Computed values

When Sr2IrAuAl4 in Amm2 is calculated with r2SCAN meta-GGA, the Fermi-level density of states g(EF) in the presence of SOC is 0.44 per eV per atom.